{"compound": "C interstitial near the nitrided SiO2/4H-SiC interface on the polar (0001) and (000-1) faces", "system": "1.8 Å into the amorphous SiO2 from interface 1, the Si face, (0001), of 4H-SiC against nitrided SiO2, bonded to 1 C + 1 H at charge +2, bonded to 1 C + 2 Si at charge -2", "method": "HSE06 hybrid DFT", "remark": "one site in one model; one charge is only metastable; not converged with the cell's size; this method missed its lab check", "position of the -1/-2 charge transition level relative to the valence-band maximum of 4H-SiC [eV]": 3.34, "-1/-2 transition level below the CBM of 4H-SiC [eV]": -0.20, "(-1/-2) charge transition level above the VBM of amorphous SiO2 [eV]": 5.88, "(-1/-2) charge transition level below the CBM of amorphous SiO2 [eV]": 1.59}